LAK with a full core hole on r²SCAN geometries run on amorphous InGaZnO4 (cooled at 3 K/ps), O atom (of a hydroxyl; neighbours Zn at 1.97 Å (which has 4 O), Zn at 1.99 Å (5 O); H at 0.972 Å; 0.97 Å from the defect) at interstitial H (charge +1; as a hydroxyl; nearest metals Zn at 2.4 Å, Zn at 2.5 Å, In at 2.7 Å, Ga at 2.7 Å and Zn at 2.8 Å) (remark: such values missed their lab check; a learned potential made the glass; includes a lasting rearrangement of the glass) finished: chemical shift of the O K absorption edge onset vs. the same atom with the defect absent = 2.15 eV, defect-induced shift of the same atom's O K-edge absorption centroid = 0.89 eV